DFT results

According to DFT-r2SCAN, Ti5Fe in P4/mmm (remark: without LO-TO splitting) has a maximum zone-center phonon frequency (no LO-TO splitting) of 320 cm⁻¹.
At the B1WC level, LiAgTe in Cmme shows a computed bandgap energy of 2.69 eV.
According to DFT-r2SCAN, LaO2 in I4_1/amd has a computed bandgap energy of 0.00 eV.
According to PET-OMat-S (machine-learned potential), AlCl3 in R-3c has a maximum phonon frequency at Γ (simulation cell) of 353.2 cm⁻¹.
At the SevenNet-0 (machine-learned potential) level, SrRhGe3 in I4mm shows an average volume per atom of 20.8 Å3/atom.
At the DFT-r2SCAN level, Cu3ScAl2O6 in C2/m (remark: doubtful) shows an orientationally averaged effective hole mass (harmonic average) of 3.221 m_e.
According to revPBE0, zinc blende ZnSe in F-43m (under biaxial strain of +2% in the (110) plane, other dimensions fixed) has a computed lowest direct band-gap energy E_dir of 2.920 eV. Experimentally, unstrained ZnSe (cubic, F-43m) has a band gap of 2.6 eV.
According to SOGGA11, TiV2TaC4 in R3m has a DOS within ~0.2 eV of E_F of 0.464 states/eV per atom.
At the LAK level, Hf2TiZr6Ag3 in Cmmm shows a computed bandgap energy of 0.00 eV.
According to DFT-r2SCAN, CaMg2Cu3 in P4/mmm has a min. optical phonon freq. at Γ (imag. as negative) of 91.15 cm⁻¹.
At the DFT-HSE06 level, RhSc2AlS6 in R-3 shows an average volume per atom of 18.8 Å3/atom.
According to r2SCAN0, RbNbO3 in R3m has a computed bandgap energy of 5.13 eV.